Compound; Space group; Theory; Result
ZrTiCl8; P2; PET-OMAD-S+D3(BJ) (machine-learned potential); "shear modulus (Hill average) 8.56 GPa; Young's modulus (Hill average) 21.50 GPa; Poisson's ratio (Hill average) 0.256"
GaAl2BN4; Ama2; PET-OMat-S (machine-learned potential); "shear modulus (Hill average) 146.7 GPa; Young's modulus (Hill average) 358.8 GPa; highest zone-centre vibration of the computed cell 840.0 cm⁻¹; energy relative to the I-4 order 3.263 meV/atom"